First-principles data

We ran r²SCAN molecular dynamics on the recoil ejection of HfF from the surface of amorphous HfO₂ surface with 6.7 nm⁻² OH, modified by OH→F replacement at 6.7 nm⁻² (collective outward surface-normal recoil of 25.7 eV on HfF with its co-shared ligands, 4 Hf-O, 2 Hf-F and 1 F-Hf substrate bonds, Hf 3.49 Å below the highest atom, 1.19 nm² cell, 0 K, one trajectory, ejecta = kicked atoms and ligands that came along, less those that separated) (remark: a learned potential made the glass) and found that its magnetization inside the outgoing fragment's atomic spheres at 10.27 fs is 0.00 μB, its magnetization inside the outgoing fragment's atomic spheres at 21.75 fs is 0.00 μB, its magnetization inside the outgoing fragment's atomic spheres at 34.23 fs is 0.00 μB, its magnetization inside the outgoing fragment's atomic spheres at 47.89 fs is 0.00 μB, its magnetization inside the outgoing fragment's atomic spheres at 61.44 fs is 0.00 μB and its magnetization inside the outgoing fragment's atomic spheres at 78.47 fs is 0.00 μB.